First-principles data

Formula	Symmetry	Case	Method	Result
gaseous Zn(NHtBu)2	-	-	PBE0-D3(BJ)	Zn-N distance (centre to ligand) 1.796 Å; intrinsic atomic orbital charge on the central Zn 1.33 e; Bader charge on the central Zn 1.06 e
gaseous Zn(NHMe)⁻	-	singlet, anion of: (methylamido)zinc	ωB97X-D3(BJ)	Zn-N distance 1.998 Å
gaseous Zn(NHMe)	-	name: (methylamido)zinc	ωB97X-D3(BJ)	Zn-N distance 1.872 Å
gaseous Zn(NiPr2)⁻	-	singlet, anion of: (diisopropylamido)zinc	ωB97X-D3(BJ)	Zn-N distance 2.118 Å
Cu	Fm-3m	Zn-N pair (Zn on Cu's site and interstitial N), 108-site supercell	DFT-r2SCAN	Zn-N distance (in the most stable configuration found) 4.02 Å
gaseous Zn(NiPr2)	-	name: (diisopropylamido)zinc	ωB97X-D3(BJ)	Zn-N distance 1.866 Å
gaseous Zn(NMe2)⁺	-	triplet, cation of: (dimethylamido)zinc	ωB97X-D3(BJ)	Zn-N distance 2.066 Å